{"formula": "GaK₂Cs₂I₅", "sg": "C2, monoclinic", "xc": "hybrid DFT (HSE06)", "remark": "doubtful: it includes the strain energy of another functional's geometry", "K₄GaI₅–Cs₄GaI₅ mixing energy (I4 endmembers as reference) [meV/atom]": 12.45}